DFT results

DD-r2SCAN gives an interstitial hafnium atom (Hf_i) in diamond cubic Si (#227) (spin magnetic moments of 3 and 2 μB in charge states +1 and 0, respectively) (remark: the spin is unsure; such barriers missed their lab check, and real ones can be far lower) a Marcus activation energy for electron capture by the defect in charge state +1 of 0.28 eV and a classical h⁺ capture barrier (CCD curve crossing, q_initial = 0) of 2.36 eV.